InAlN2 (space group R-3m), (11-20) surface, 4.6 Å film
functional: PET-OMAD-S (machine-learned potential)
surface energy: 2.1 J/m²

IrCoGeSi (space group P21), (100) surface, 9.4 Å film
functional: PBE
surface energy: 1.2 J/m²

AsIn2P (space group Pm), neutral vacancy on the As sublattice (V_As) (site 3 of 3), relative to the pure elements, supercell of 24 atoms
functional: PBE+D3(BJ)
remark: doubtful: it includes the strain energy of another functional's geometry
formation energy: 2.2 eV

L12 AuPd3 (space group Pm-3m)
functional: SevenNet-l3i5 (machine-learned potential)
volume: 16 Å³ per atom

Al2B2GaN5 (space group Cm), substitutional Mg impurity at the Al site (Mg_Al) (site 1 of 2), 25% Mg substitution
functional: HSE06
remark: doubtful: the moment doesn't fit the electron count, so bands are partly filled on this k-mesh
computed widest gap near the Fermi level: 3.192 eV
computed gap between filled and empty levels: 0.000 eV
net spin moment of the cell: 0.666 μB
largest spin moment on one atom: 0.214 μB

LaRbS2 (space group R-3m), neutral antisite La on the Rb sublattice (La_Rb), referenced to the elemental phases, 28 atoms per supercell, biaxial ε∥ = -2% in (0001)
functional: SevenNet-0 (machine-learned potential)
formation energy: -0.4 eV

MoRu (space group P-6m2), (11-20) surface, 8.2 Å thick film
functional: optB88-vdW
remark: doubtful: it includes the strain energy of another functional's geometry
surface energy: 2.7 J/m²

Ni, film with its surfaces parallel to the (0001) planes, ≈8 Å thick, Ni → Pd substitution at the outermost Ni sites
functional: r2SCAN
work function: 5.1 eV

ilmenite-type MgO3Sn, (0001) surface, 14.3 Å thick film
functional: rigid-ion Morse (force field)
surface energy: 1.0 J/m²

Hg2La (space group P6/mmm), (11-20) surface, 12.5 Å thick film
functional: revPBE
density of states within about 0.2 eV of the Fermi level: 0.884 states/eV per atom

wurtzite MgTe, ε_biaxial = -0.75%, strain plane (0001)
functional: PBE
lattice constant a: 4.572 Å
lattice constant c: 7.547 Å
experimental value: unstrained MgTe (wurtzite, P63mc): a = 4.54, c = 7.39 Å (298 K)

InKTe2 (space group I4/mcm), (101) surface, 8.5 Å thick film
functional: RPBE+D3
electron affinity: 3.3 eV

zinc-blende GaN (space group F-43m), (110) surface, 9.5 Å thick film
functional: HSE06@PBE
computed band gap: 2.8 eV
experimental value: bulk GaN (zincblende, F-43m): band gap = 3.3 eV (0 K, direct)

GaAlN2 (space group P3m1), neutral Ga vacancy (site 3 of 3), 48-atom cell, from the pure elements
functional: PBE
formation energy: 6.9 eV

Co16MoNbTi6 (space group I-42m)
functional: PBE
remark: doubtful: it includes the strain energy of another functional's geometry
formation energy: -0.2 eV per atom

Cd4Mg4Se3Te5 (space group Pm)
functional: r2SCAN
formation energy: -0.9 eV per atom